Calculated properties

amorphous InGaZnO4 of low density (5.53 g/cm³), O atom (of a hydroxyl; neighbours Ga at 1.84 Å (which has 5 O), Zn at 1.95 Å (4 O); H at 0.962 Å; 0.96 Å from the defect) at interstitial H (charge -1; as a hydroxyl; nearest metals Ga at 2.4 Å, Zn at 2.5 Å, Ga at 2.7 Å, In at 2.9 Å and Zn at 3.0 Å) by LAK ΔSCF on r2SCAN geometries (remark: a learned potential made the glass; metals trap two of the electrons, and in HSE06 such forms are almost never as stable as charge +1; includes a lasting rearrangement of the glass; without the cell's charged background, about 0.2 eV higher per unit of positive charge) → ΔEB(O 1s) with respect to the pristine-film O average 1.59 eV